Simulation summary

hexagonal InBN2 [P-6m2] by rev-vdW-DF2 => heat of formation 1.13 eV atom⁻¹
trigonal Si3CSn2 [P3m1] by r2SCAN meta-GGA => heat of formation 0.37 eV atom⁻¹
cubic CoGe (cobalt monogermanide) [F-43m] by DFT-LDA => heat of formation 0.56 eV atom⁻¹
orthorhombic Ga3Ir2Eu [Cmcm] by PBE+U => heat of formation -0.56 eV atom⁻¹